Within HSE06 + SOC, p-type carriers in B1 F1 K1 O4 P1 (Cc, no. 9) (remark: The holes are so heavy that they may hop rather than move in bands, which the calculation assumes) is found to have a peak relaxation-time-normalized power factor at room temperature of 3.7 ×10¹⁰ W/(m K² s), a peak relaxation-time-normalized power factor at 600 K of 3.1 ×10¹⁰ W/(m K² s) and a peak relaxation-time-normalized power factor at 900 K of 3.0 ×10¹⁰ W/(m K² s).